Computed values

Bi solute in (001)-oriented Si (+3% strain) in contact with Br at Δμ = −0.4 eV | LDA | surface energy 0.627 J/m² | clearing potential -1.14 eV | mean surface stress 0.323 N/m | distance to a phase boundary 0.73 eV | segregation energy -1.31 eV